DFT results

crystal & case & theory & remark & up-polarity energy with respect to down polarity [J/m2] \\
\hline
hexagonal wurtzite Al$_{0.67}$Sc$_{0.33}$N(0001) slab between the Ti-terminated (111) surfaces of two TiN electrodes shorted together & 8 cation planes thick, ordered alloy with zigzag chains of the rarer cation, rock-salt TiN strained to fit the film, abrupt single-domain model, with Pt in place of the metal of the electrode's first plane at its top interface & PBEsol with a finer k-mesh on r²SCAN+rVV10 geometries & not checked against measurements; the electrode is strained by up to 5.6%; an electrode reconstructed & -1.95 \\
a shorted capacitor of polar (Pca21) Hf0.5Zr0.5O2 (001) between Ti-ended TiN(111) electrodes & 8 cation planes thick, ordered alloy, rock-salt TiN strained to fit the film, single domain, polarization counted from cubic fluorite, with Sn in place of all the outermost cations at its top interface & spin-polarized r²SCAN+rVV10 on geometries relaxed without spin & not checked against measurements; an interface reacted & -1.11 \\